Calculated properties

According to r2SCAN-D4/SMD//B3LYP-D4, aqueous-phase scission of the germanium–silicon bond in Ge(SiH3)3-SiH3 (a molecular model for SiGe) by the HF2⁻ ion (explicit solvation by 3 extra waters, 1 molar etchant, direct channel, not via an adduct) (remark: this method missed its lab check; ωB97M-V's barriers for Ge and SiGe are far above those from measured etch rates) has a largest free energy barrier at 25 °C measured from the reactants or any preceding minimum of 177.1 kJ/mol and a common logarithm of the transition-state theory (TST) rate per bond per second in 1 molar etchant at 25 °C of -18.2.
According to r2SCAN-D4/SMD//B3LYP-D4, the aqueous cleavage of the B-N bond of B(OH)2-NHB(NH2)2 (a cluster model of boron nitride) by water (helped by H3PO4) (3 further explicit waters, etchant at 1 mol/L, an alternative to the lowest path found, associative path) (remark: this method missed its lab check) has a largest free energy barrier at 25 °C measured from the reactants or any preceding minimum of 46.2 kJ/mol.
At the r2SCAN-D4/SMD//B3LYP-D4 level, the aqueous cleavage of the Si-O bond of SiH(SiH3)2-OH (a cluster model of silicon) by HF with H3O⁺ (3 further explicit waters, etchant at 1 mol/L, its parts already together, associative path) (remark: this method missed its lab check) shows a largest free energy barrier at 25 °C measured from the reactants or any preceding minimum of 44.5 kJ/mol and a log10(k_Eyring/s⁻¹) per bond at 25 °C with 1 mol/L pre-associated etchant of 5.0.
According to r2SCAN-D4/SMD//B3LYP-D4, acid hydrolysis of the Si–N bond of Si(NH2)2-NH in the Si(NH2)2NH(SiH2NH) ring (silicon nitride cluster model) with H3O⁺ in aqueous solution (3 extra explicit H2O, [etchant] = 1 M, associative alternative to the lowest pathway found) (remark: this method missed its lab check; ωB97M-V's Si-N barriers are far below those from measured etch rates) has a largest free energy barrier at 25 °C measured from the reactants or any preceding minimum of 15.2 kJ/mol.
At the ωB97M-V/C-PCM//B3LYP-D4 level, Si-N bond scission by aqueous HF in Si(NH2)3-NHSiF3 (a model cluster for Si3N4) (associative pathway, 3 additional explicit waters, etchant concentration 1 mol/L) (remark: this method missed its lab check; probably overstates the barrier, as another protonated group would leave first; ωB97M-V's Si-N barriers are far below those from measured etch rates) shows a largest free energy barrier at 25 °C measured from the reactants or any preceding minimum of 85.3 kJ/mol and a common logarithm of the transition-state theory (TST) rate per bond per second in 1 molar etchant at 25 °C of -2.1.
According to PBE0-D3(BJ)/SMD//B3LYP-D4, the aqueous cleavage of the Ti-N bond of Ti(OOH)(OH)2-NHTi(OH)3 (a cluster model of titanium nitride in peroxide) by H2O2 (keeping its O-O bond) (with 3 more explicit water molecules and 1 mol dm⁻³ etchant, entering group attaches to the metal first, not the most favourable route found) (remark: this method missed its lab check; the metal has fewer neighbors than in many solids, so may react far more easily than its film; the metal may hold too few waters; ωB97M-V's barriers on metals are below measured ones; forms with a further bridge, which can be much lower, were left out) has a largest free energy barrier at 25 °C measured from the reactants or any preceding minimum of 51.1 kJ/mol.
At the LC-ωPBE-D3(BJ)/SMD//B3LYP-D4 level, the H3O⁺-assisted cleavage of the Si–N bond of Si(NH2)2(OH)-N(SiH3)2 (a Si3N4 model cluster) by HF in water (3 extra explicit H2O, [preassociated etchant] = 1 M, associative mechanism) (remark: this method missed its lab check; probably overstates the barrier, as another protonated group would leave first; ωB97M-V's Si-N barriers are far below those from measured etch rates) shows a largest free energy barrier at 25 °C measured from the reactants or any preceding minimum of 40.5 kJ/mol and a log10(k_Eyring/s⁻¹) per bond at 25 °C with 1 mol/L pre-associated etchant of 5.7.
According to r2SCAN-D4/SMD//B3LYP-D4, the aqueous cleavage of the Si-O bond of Si(OSiH3)(OH)F-OSiH3 (a cluster model of SiO2) by H3PO4 (3 further explicit waters, etchant at 1 mol/L, associative path) (remark: this method missed its lab check) has a largest free energy barrier at 25 °C measured from the reactants or any preceding minimum of 51.8 kJ/mol and a common logarithm of the transition-state theory (TST) rate per bond per second in 1 molar etchant at 25 °C of 3.7.
According to ωB97M-V/SMD//B3LYP-D4, the aqueous cleavage of the In-O bond of In(OH)2(H2O)-OGa(OH)2(H2O) (a cluster model of an oxide of In, Ga, Zn or Sn, such as IGZO or ITO) by HF with H3O⁺ (3 further explicit waters, etchant at 1 mol/L, its parts already together, a path on which the metal first binds the new group) (remark: this method missed its lab check; the metal has fewer neighbors than in many solids, so may react far more easily than its film; the metal may hold too few waters; ωB97M-V's barriers on metals are below measured ones; forms with a further bridge, which can be much lower, were left out) has a largest free energy barrier at 25 °C measured from the reactants or any preceding minimum of 56.5 kJ/mol and a log10(k_Eyring/s⁻¹) per bond at 25 °C with 1 mol/L pre-associated etchant of 2.9.
At the LC-ωPBE-D3(BJ)/SMD//B3LYP-D4 level, Si–N hydrolysis at Si(NH2)2-NH in cyclic Si(NH2)2NH(SiH2NH) (silicon nitride cluster model, aq, H3PO4-assisted) (associative pathway, 3 additional explicit waters, etchant concentration 1 mol/L) (remark: this method missed its lab check; probably overstates the barrier, as another protonated group would leave first; another path, with a much lower barrier, may be taken instead; ωB97M-V's Si-N barriers are far below those from measured etch rates) shows a largest free energy barrier at 25 °C measured from the reactants or any preceding minimum of 86.3 kJ/mol and a common logarithm of the transition-state theory (TST) rate per bond per second in 1 molar etchant at 25 °C of -2.3.
According to ωB97M-V/C-PCM//B3LYP-D4, the aqueous cleavage of the Si-H bond of Si(OSiH3)3-H (a cluster model of silicon's native oxide) by water (helped by H3PO4) (3 extra explicit H2O, [etchant] = 1 M, associative alternative to the lowest pathway found) (remark: this method missed its lab check) has a largest free energy barrier at 25 °C measured from the reactants or any preceding minimum of 126.1 kJ/mol.
At the ωB97M-V/SMD//B3LYP-D4 level, Si-Si scission by H2O(l) (Si model cluster: Si(OH)3-SiH2OH) (+3 explicit H2O, pure H2O, associative) (remark: this method missed its lab check) shows a largest free energy barrier at 25 °C measured from the reactants or any preceding minimum of 106.6 kJ/mol and a log10 of the pseudo-first-order Eyring rate constant per bond in s⁻¹ at 25 °C in pure water of -5.9.
According to LC-ωPBE-D3(BJ)/SMD//B3LYP-D4, aqueous-phase scission of the gallium–phosphorus bond in GaCl2(H2O)-PH2 (a molecular model for GaP) by the OH⁻ ion (3 additional explicit water molecules, 1 M etchant, hydrolysis) (remark: this method missed its lab check; the metal has fewer neighbors than in many solids, so may react far more easily than its film; the metal may hold too few waters; ωB97M-V's barriers on metals are below measured ones) has a largest free energy barrier at 25 °C measured from the reactants or any preceding minimum of 112.0 kJ/mol and a common logarithm of the transition-state theory (TST) rate per bond per second in 1 molar etchant at 25 °C of -6.8.
According to r2SCAN-D4/SMD//B3LYP-D4, the aqueous cleavage of the Ti-O bond of Ti(OH)3-OSi(OH)3 (a cluster model of a silicate of Ti) by OH⁻ (3 further explicit waters, etchant at 1 mol/L, hydrolysis) (remark: this method missed its lab check; the vibrations don't confirm a saddle; the metal has fewer neighbors than in many solids, so may react far more easily than its film; the metal may hold too few waters; ωB97M-V's barriers on metals are below measured ones; forms with a further bridge, which can be much lower, were left out) has a largest free energy barrier at 25 °C measured from the reactants or any preceding minimum of 41.8 kJ/mol and a common logarithm of the transition-state theory (TST) rate per bond per second in 1 molar etchant at 25 °C of 5.5.
According to r2SCAN-D4/SMD//B3LYP-D4, Ga–O bond cleavage in Ga(OH)2(H2O)-OGa(OH)2(H2O) (Ga2O3 cluster model) by HO2⁻ in aqueous solution with the anion's O–O bond left intact (with 3 more explicit water molecules and 1 mol dm⁻³ etchant, entering group attaches to the metal first, not the most favourable route found) (remark: this method missed its lab check; the metal has fewer neighbors than in many solids, so may react far more easily than its film; the metal may hold too few waters; ωB97M-V's barriers on metals are below measured ones; forms with a further bridge, which can be much lower, were left out) has a largest free energy barrier at 25 °C measured from the reactants or any preceding minimum of 35.2 kJ/mol.
According to ωB97M-V/SMD//B3LYP-D4, the aqueous wet-etch step in which water, with help from NH3, breaks the Si-F bond of the fluorinated SiO2 model cluster Si(OSiH3)3-F (associative pathway, 3 additional explicit waters, etchant concentration 1 mol/L) (remark: this method missed its lab check) has a largest free energy barrier at 25 °C measured from the reactants or any preceding minimum of 47.7 kJ/mol, a common logarithm of the transition-state theory (TST) rate per bond per second in 1 molar etchant at 25 °C of 4.4 and a log10 k_Eyring (second order, per bond, k in L mol⁻¹ s⁻¹, dilute limit, 25 °C) of 4.4.